{"compound": "TaWMo₂", "space_group": "Immm, #71", "system": "(100) surface, 11.1 Å slab", "method": "DFT (LDA)", "theoretical energy gap [eV]": 0.0}
{"compound": "NaBa₄B₃N₆", "space_group": "Im3̄m, #229", "system": "carbon at the nitrogen position, 1 in every 12 substituted", "method": "r2SCAN+D4", "substitutional energy [eV]": 4.0}